First-principles data

Sc<sub>2</sub>BiSbTe<sub>6</sub> (#6), ultrathin sheet, 2 layers by HSE06+D3 => calculated minimum direct band gap 0.310 eV
lithium niobite (11-20) surface (#160), 7.2 Å film by HISS+SOC => calculated minimum direct band gap 1.258 eV